Crystal; Symmetry; Case; Theory; Remark; Result; experiment
Ag₂GeTe₃; #36; (110) facet, 6.6 Å thick film; DFT (PBEsol); -; E_vac − E_CBM 4.37 eV; -
Ba₂ThAg₂Se₅; #12; (010) facet, 6.5 Å thick film; HSE06 hybrid DFT; -; E_surf 0.68 J/m²; -
KLi₂SbSe₄; #121; (100) facet, 3.5 Å thick film; r2SCAN meta-GGA; -; ionization potential 5.98 eV; -
In₂Te₃; #8; point defect As(Te) (3-fold site), 1 out of 21; HSE06 hybrid DFT; -; "calculated max. energy gap near EF 0.833 eV; calculated occupied-unoccupied gap 0.000 eV"; undoped In2Te3 (α, F-43m): band gap 1.1 eV (298 K)
TiZnIn₂; #123; point defect Mn(Ti), dopant: Mn, 12.5%; r²SCAN+rVV10; doubtful; total magnetic moment per cell 4.321 μ_B; -
Pd₃Ga; #194; -; DFT (PBEsol); -; bulk modulus 188 GPa; -
FeMoO₄; #216; -; SOGGA; -; "near-Fermi-level density of states (DOS, window half-width ≈ 0.4 eV) 0.386 states/eV per atom; spin polarization near EF -100 %; maximum spin magnetic moment on a single atom 3.496 μ_B"; -
HfPt₆Cu; #123; point defect Mn(Cu), 1 out of 4; r2SCAN meta-GGA; -; "lattice parameter a 3.952 Å; c 7.849 Å; average distance from the dopant site to its 12 nearest neighbors 2.778 Å; volume change per atom 0.470 %"; -
Sc2PBi; R-3m; Zr substituting for Sc, 1 in 14; r2SCAN meta-GGA; -; substitution energy E_sub 0.50 eV; -
Ba₂AuSb; #123; -; DFT (PBEsol); -; "lattice parameter a 5.685 Å; c 4.132 Å"; -
Ta₈Cr; #139; -; MACE-MPA-0 (machine-learned potential); -; formation enthalpy 0.02 eV/atom; -
TiRu₂Al; #123; neutral point defect V(Ru), 32-atom supercell; r2SCAN meta-GGA; -; "average outward displacement of the defect's nearest neighbors -0.008 Å; maximum atomic displacement in the host lattice 0.051 Å"; -
FeNiZn2; P4/mmm; (110) surface, 7.4 Å film; vdW-DF2; -; calculated band-gap energy 0.00 eV; -
KCdBiCl₆; #149; neutral point defect Clᵢ, 27-atom supercell; DD-r²SCANH; doubtful; calculated max. energy gap near EF 4.337 eV; -
CaNi₂In₂; #12; (010) facet, 9.9 Å thick film; r2SCAN meta-GGA; doubtful; near-Fermi-level density of states (DOS, window half-width ≈ 0.2 eV) 0.686 states/eV per atom; -
Mg₃Pb₄Se₇; #12; (110) facet, 8.0 Å thick film; PET-OMAD-S (machine-learned potential); -; E_surf 0.41 J/m²; -